* gaseous AlEt, name: ethylaluminium: r2SCAN-D4//ωB97X-D3(BJ) adiabatic IP 7.26 eV
* gaseous GaCl2(NMe2), name: dichloro(dimethylamido)gallium: B2GP-PLYP-D3(BJ)//ωB97X-D3(BJ) (remark: not checked against measurements) adiabatic IP 8.39 eV, adiabatic electron affinity 1.12 eV, vertical detachment energy of the anion 2.22 eV
* gaseous Co(NMe2), name: (dimethylamido)cobalt: PBE0-D3(BJ)//ωB97X-D3(BJ) (remark: not checked against measurements; a ground state's spin is unsure; an electronic state is unsure) adiabatic IP 6.60 eV, vertical electron affinity EA_v 0.80 eV, adiabatic electron affinity 0.94 eV
* gaseous ZrCl(OEt), name: chloro(ethoxo)zirconium: CCSD(T)//ωB97X-D3(BJ) (remark: not checked against measurements; a ground state's spin is unsure) adiabatic IP 6.36 eV, vertical electron affinity EA_v 1.02 eV, adiabatic electron affinity 1.18 eV
* gaseous ZrI, name: zirconium monoiodide: B2GP-PLYP-D3(BJ)//ωB97X-D3(BJ) (remark: not checked against measurements; a ground state's spin is unsure) adiabatic IP 6.35 eV
* gaseous CH2OH, name: hydroxymethyl radical: ωB97M-V//ωB97X-D3(BJ) adiabatic IP 7.48 eV
* gaseous HOCHCH2OH: ωB97M-V//ωB97X-D3(BJ) (remark: not checked against measurements) adiabatic IP 6.56 eV
* gaseous CrO, name: chromium monoxide: B2GP-PLYP-D3(BJ)//ωB97X-D3(BJ) (remark: this method's mean absolute error is over its lab check's limit; spin-contaminated) adiabatic IP 8.23 eV
* gaseous SiF, name: fluorosilylidyne radical: r2SCAN-D4//ωB97X-D3(BJ) adiabatic IP 7.56 eV
* gaseous TeCl(OiPr), name: chloro(isopropoxo)tellurium: CCSD(T)//ωB97X-D3(BJ) (remark: not checked against measurements; the ion is at best metastable) adiabatic IP 8.15 eV
* gaseous IrF(NH2), name: amidofluoroiridium: CCSD(T)//ωB97X-D3(BJ) (remark: not checked against measurements; a ground state's spin is unsure) adiabatic IP 9.15 eV, vertical electron affinity EA_v 1.59 eV, adiabatic electron affinity 1.92 eV
* gaseous CrO2, name: chromium dioxide: r2SCAN-D4//ωB97X-D3(BJ) (remark: the double hybrid and the other functionals disagree) adiabatic IP 9.50 eV